## MgO in the rock-salt structure with Cd occupying 2 of the 16 Mg sites in the cell, one quasi-random cell, stress-free, space group Fmmm
r2SCAN+rVV10 results
remark: not checked against measurements
mean bond distance around Cd: 2.248 Å
shortest Cd bond length: 2.236 Å
effective coordination number of Cd: 6
maximum cadmium offset with respect to its site in the ideal structure: 0.01 Å
mean bond distance around Mg: 2.114 Å
shortest Mg bond length: 2.012 Å